Computed values

* rhombohedral Bi2GaAlO6 (space group R3, rhombohedral), Mg_Bi (site 1 of 2), site fraction 1/8: optB88-vdW calculated largest energy gap near the Fermi level 3.273 eV, calculated HOMO-LUMO energy gap ΔEHL 0.000 eV